compound; case; method; remark; result
an O vacancy with added F near the interface of orthorhombic HfO2(100) on amorphous SiO2; 0.7 Å into the orthorhombic HfO2 from interface 1; HSE; "one site in one model; a metastable level; this method missed its lab check"; "thermodynamic transition level (+1/0) with respect to the valence band maximum of orthorhombic HfO2 5.77 eV; thermodynamic transition level (0/-1) with respect to the valence band maximum of orthorhombic HfO2 5.73 eV"
shorted MIM structure with nickel-terminated NiAl(001) plates and a (001)-oriented P4mm PbTiO3 insulator; 16 cation planes, TiO2/PbO terminated (bottom/top), CsCl-type NiAl electrodes strained to the film, abrupt monodomain model, P pointing toward the top interface, planes counted from the interface P points away from; r²SCAN+rVV10; not checked against measurements; "LDOS at EF (cation plane 1) 0.029 per eV per cation; LDOS at EF (cation plane 2) 0.0024 per eV per cation; LDOS at EF (cation plane 3) 0.00094 per eV per cation; LDOS at EF (cation plane 4) 6e-05 per eV per cation; LDOS at EF (cation plane 5) 1.3e-05 per eV per cation; LDOS at EF (cation plane 6) 1.9e-06 per eV per cation"